HoCoZn4 (space group Pmma) was studied in PBE, where its heat of formation equals -0.2 eV/atom. TiPtTe4 (space group P2/m) (at 6 GPa) was studied in PBE+D3(BJ), where its magnetic moment per atom equals 0.0 Bohr magnetons per atom.